We ran vdW-DF on a neutral Sb vacancy (next to 4 Ag and 2 Sn) in AgSn4Sb5 in I4/mmm (50-atom cell) and found that its density of states N(E) averaged over approximately E_F ± 0.4 eV is 0.493 states/eV per atom.
We ran vdW-DF on Ag2AlCu in P2/m, #10 and found that its density of states N(E) averaged over approximately E_F ± 0.4 eV is 0.279 states/eV per atom.
We ran r²SCAN+SOC on Sb on the Si site (SbSi) in C2SiTi3 MAX phase (1-in-8 replacement) and found that its density of states N(E) averaged over approximately E_F ± 0.4 eV is 0.305 states/eV per atom.
When Al8CuRh2 in C2/m, #12 is calculated with optB86b-vdW, the density of states N(E) averaged over approximately E_F ± 0.4 eV is 0.301 states/eV per atom.
We ran PBEsol on Sc on the Ta site (ScTa) in Nb2RuTa2 in I4/mmm, #139 (1-in-10 replacement) and found that its density of states N(E) averaged over approximately E_F ± 0.4 eV is 0.688 states/eV per atom.
We ran BLYP on Hf2Si2TaW in Pmn2_1, #31 and found that its density of states N(E) averaged over approximately E_F ± 0.4 eV is 0.281 states/eV per atom.
We ran r²SCAN+SOC on Te on the I site (TeI) in ILa5Sn3 in P6_3/mcm, #193 (1-in-4 replacement) and found that its density of states N(E) averaged over approximately E_F ± 0.4 eV is 0.774 states/eV per atom.
When ordered Mg0.5Zn0.5Sc in P4/mmm, #123 is calculated with r²SCAN, the density of states N(E) averaged over approximately E_F ± 0.4 eV is 0.847 states/eV per atom.
We ran mBEEF on Pd substituting for Co (11-fold site) in CaCo6As4 in P-6m2 (1 in 18) and found that its density of states N(E) averaged over approximately E_F ± 0.4 eV is 0.654 states/eV per atom.
When Cr3Si-type Mo3Si is calculated with MS1, the density of states N(E) averaged over approximately E_F ± 0.4 eV is 0.468 states/eV per atom.
When Cu on the Pd site (CuPd) (next to 8 Pd and 4 W) in Pd7W in I4/mmm, #139 (x_Cu = 14.3%) is calculated with r²SCAN, the density of states N(E) averaged over approximately E_F ± 0.4 eV is 0.876 states/eV per atom.
When W on the Ta site (WTa) (12-fold site) in B2Ta3 in P4/mbm, #127 (1-in-18 replacement) is calculated with PBEsol, the density of states N(E) averaged over approximately E_F ± 0.4 eV is 0.253 states/eV per atom.
We ran HSE06 on ordered YPt2Ge1.5Si0.5 in P-4m2, #115 and found that its density of states N(E) averaged over approximately E_F ± 0.4 eV is 0.383 states/eV per atom.
We ran PBEsol on a neutral vacancy on the Al sublattice (VAl) in Al3Co2Hf3Rh in P31m, #157 (27-atom supercell) and found that its density of states N(E) averaged over approximately E_F ± 0.4 eV is 0.661 states/eV per atom.
When a neutral Zr vacancy (next to 1 Nb, 12 Zn and 3 Zr) in HfZr2NbZn8 in Cm (36-atom cell) is calculated with PBEsol, the density of states N(E) averaged over approximately E_F ± 0.4 eV is 0.804 states/eV per atom.
We ran PBEsol on a neutral vacancy on the Cu sublattice (VCu) (site 3 of 5) in Cu5RuTi6 in P4mm, #99 (48-atom supercell) and found that its density of states N(E) averaged over approximately E_F ± 0.4 eV is 0.725 states/eV per atom.